First-principles data

compound  symmetry  system  method  remark  result
GaCuZr  P-6m2, no. 187  (11-20) surface plane, film 8.3 angstroms in thickness  LDA  doubtful: the cells may differ in a second way, such as a distortion that only some of them made, so their differences needn't come from the stated change  density of states within about 0.2 eV of the Fermi level 0.858 states/eV per atom
1T-TiSSe  P3m1, no. 156  -  LDA (VWN)  doubtful: the k-mesh, or the interpolation on it, may be too coarse  density of states within about 0.2 eV of the Fermi level 0.266 states/eV per atom
ZnMgSr2  -  (110)-oriented slab, slab thickness of about 8 Å  LDA  doubtful  density of states within about 0.2 eV of the Fermi level 0.948 states/eV per atom
Al4AgCo2  R3m, no. 160  -  WC  -  density of states within about 0.2 eV of the Fermi level 0.657 states/eV per atom; spin polarisation near the Fermi level -33.10 %; largest spin moment on one atom 0.944 μB